First-principles data

NbW2Mo3 (space group Cmmm); DFT (r2SCAN); lightness in the CIE L*a*b* color space 81; a* coordinate in CIELAB color space 2; color parameter b* 0.00; CIELAB chroma C* 2
Zr3Cu4Si4 (space group Immm); DFT (r2SCAN); lightness in the CIE L*a*b* color space 75; a* coordinate in CIELAB color space -1; color parameter b* 4; CIELAB chroma C* 4
rhombohedral intermetallic Sc3Rh4Ga (space group R-3m); DFT (r2SCAN); lightness in the CIE L*a*b* color space 72; a* coordinate in CIELAB color space 4; color parameter b* 10; CIELAB chroma C* 10
AgAu5Si (space group P4/mmm); DFT (r2SCAN); lightness in the CIE L*a*b* color space 88; a* coordinate in CIELAB color space 0.00; color parameter b* 14; CIELAB chroma C* 14
Ti4Ta2WMo2 (space group P-1); DFT (r2SCAN); lightness in the CIE L*a*b* color space 78; a* coordinate in CIELAB color space 4; color parameter b* 3; CIELAB chroma C* 5
monoclinic scandium palladium germanide Sc3PdGe3 (space group C2/m); DFT (r2SCAN); lightness in the CIE L*a*b* color space 74; a* coordinate in CIELAB color space -1; color parameter b* 2; CIELAB chroma C* 2
orthorhombic intermetallic Ba2Pt3 (space group Cmce); DFT (r2SCAN); lightness in the CIE L*a*b* color space 72; a* coordinate in CIELAB color space -1; color parameter b* 0.00; CIELAB chroma C* 1
monoclinic intermetallic TiW (space group P21/m); DFT (r2SCAN); lightness in the CIE L*a*b* color space 77; a* coordinate in CIELAB color space 2; color parameter b* 2; CIELAB chroma C* 3
rhombohedral intermetallic Ca4In2Al (space group R-3m); DFT (r2SCAN); lightness in the CIE L*a*b* color space 82; a* coordinate in CIELAB color space -2; color parameter b* 4; CIELAB chroma C* 5
tetragonal lead yttrium telluride PbY5Te4 (space group I4/m); r2SCAN+rVV10; lightness in the CIE L*a*b* color space 65; a* coordinate in CIELAB color space -4; color parameter b* 4; CIELAB chroma C* 5
tetragonal lanthanum palladium platinum arsenide La2PdPt4As3 (space group P-4m2); DFT (r2SCAN); lightness in the CIE L*a*b* color space 74; a* coordinate in CIELAB color space 0.00; color parameter b* 4; CIELAB chroma C* 4
MgTiIn2 (space group P4/mmm); DFT (r2SCAN); lightness in the CIE L*a*b* color space 79; a* coordinate in CIELAB color space -3; color parameter b* 0.00; CIELAB chroma C* 3
orthorhombic intermetallic MgAu2Al2 (space group Pmmn); DFT (r2SCAN); lightness in the CIE L*a*b* color space 82; a* coordinate in CIELAB color space -1; color parameter b* 5; CIELAB chroma C* 5
hexagonal intermetallic SrLa2Rh (space group P63/mmc); DFT (r2SCAN); lightness in the CIE L*a*b* color space 72; a* coordinate in CIELAB color space 4; color parameter b* 2; CIELAB chroma C* 5
MgGa12 (space group Im-3); DFT (r2SCAN); lightness in the CIE L*a*b* color space 96; a* coordinate in CIELAB color space 0.00; color parameter b* 1; CIELAB chroma C* 1
hexagonal intermetallic BaPd3Cu2 (space group P6/mmm); DFT (r2SCAN); lightness in the CIE L*a*b* color space 79; a* coordinate in CIELAB color space 0.00; color parameter b* -2; CIELAB chroma C* 2
rhombohedral intermetallic FePt2Cu (space group R-3m); DFT (r2SCAN); lightness in the CIE L*a*b* color space 84; a* coordinate in CIELAB color space 1; color parameter b* 4; CIELAB chroma C* 4
monoclinic intermetallic Ca2AgGa2 (space group C2/m); DFT (r2SCAN); lightness in the CIE L*a*b* color space 80; a* coordinate in CIELAB color space 0.00; color parameter b* 3; CIELAB chroma C* 3
FePt4Au (space group P4/mmm); DFT (r2SCAN); lightness in the CIE L*a*b* color space 86; a* coordinate in CIELAB color space 1; color parameter b* 3; CIELAB chroma C* 3
monoclinic nickel iridium germanide NiIr2Ge4 (space group C2/m); DFT (r2SCAN); lightness in the CIE L*a*b* color space 76; a* coordinate in CIELAB color space 0.00; color parameter b* 4; CIELAB chroma C* 4
orthorhombic intermetallic Pt2Al (space group Pnma); DFT (r2SCAN); lightness in the CIE L*a*b* color space 80; a* coordinate in CIELAB color space 0.00; color parameter b* 4; CIELAB chroma C* 4
Rh2SnP (space group Pmmn); DFT (r2SCAN); lightness in the CIE L*a*b* color space 78; a* coordinate in CIELAB color space -2; color parameter b* 6; CIELAB chroma C* 7
tetragonal intermetallic NaBi (space group P4/mmm); r2SCAN+rVV10; lightness in the CIE L*a*b* color space 88; a* coordinate in CIELAB color space 0.00; color parameter b* -1; CIELAB chroma C* 1
cubic intermetallic MgZrPtZn (space group F-43m); DFT (r2SCAN); lightness in the CIE L*a*b* color space 76; a* coordinate in CIELAB color space -5; color parameter b* 7; CIELAB chroma C* 8